Computed values

cubic Si (silicon) (space group Fd-3m) (under (111)[-1-12] shear, all other stress components relaxed) was studied in r2SCAN, where its frequency of the softest non-translational phonon mode in a small supercell under 14% shear strain (negative values denote imaginary modes) equals 3.93 THz and its frequency of the softest non-translational phonon mode in a small supercell under 21% shear strain (negative values denote imaginary modes) equals 3.32 THz.

Mo(CO)6 adsorbed on a full inhibitor layer of trimethoxy(phenyl)silane (bound by SiPh(OMe)3 + H* → SiC8H11O2* + CH4O; 2.1 per nm²) on a-SiO<sub>2</sub> with an OH site density of 4.1 sites/nm² (surface cell area 1.45 nm²) was studied in transition-state theory on rev-vdW-DF2//r²SCAN+rVV10 (remark: not checked against measurements; one patch of a glass that a learned potential made; the slab has a lower form; with estimated vibrations), where its Arrhenius activation energy for molecular desorption (250 °C) equals 0.42 eV, its log10 k<sub>des</sub> (k<sub>des</sub> in s⁻¹) for desorption of the intact molecule at 150 °C equals 11.4, its log10 k<sub>des</sub> (k<sub>des</sub> in s⁻¹) for desorption of the intact molecule at 250 °C equals 12.4 and its log10 k<sub>des</sub> (k<sub>des</sub> in s⁻¹) for desorption of the intact molecule at 350 °C equals 13.0.

An In atom (neighbours O at 2.06, 2.08, 2.18 and 2.25 Å; nearest metal In at 3.05 Å; 1.88 Å from the defect) at an O vacancy (charge +1; the missing O was bonded to 2 In and 1 Ga; nearest metals In at 1.9 Å, In at 2.2 Å, Ga at 2.9 Å, Ga at 3.2 Å and Zn at 3.2 Å) in amorphous InGaZnO4 of low density (5.53 g/cm³) was studied in r2SCAN (remark: not checked against measurements; a learned potential made the glass; this method's Ga and In couplings were 30 to 70% too small in two measured radicals; the isotropic part lacks core polarization; this form is never the stable one in HSE06), where its Fermi contact term for ¹¹⁵In equals 1601 MHz, its ¹¹⁵In hyperfine coupling tensor principal component (smallest in magnitude) equals 1530 MHz, its principal hyperfine parameter A<sub>ii</sub> of ¹¹⁵In (second largest in magnitude) equals 1535 MHz and its principal value of A(¹¹⁵In) with the largest magnitude equals 1739 MHz.

Within LAK + Landauer transport, O interstitial at the asymmetric 86° (8 -9 1 5)/(4 -3 -1 -15) grain boundary in hcp Ru (site ranked 27 of 143 by stability with a machine-learned interatomic potential (1 = most stable), 0.97 solute atoms/nm²) (remark: the same calculation in r2SCAN missed its lab check on pure metals' clean boundaries) is found to have an increase in resistance-area product over the clean boundary of 0.007 fΩ m², a specific resistance of 0.829 fΩ m², an average reflection probability R for electrons incident from the (8 -9 1 5) grain of 54.7 %, an average reflection probability R for electrons incident from the (4 -3 -1 -15) grain of 60.6 % and a Landauer conductance per unit cross-sectional area of 0.6958 ×10¹⁵ S/m².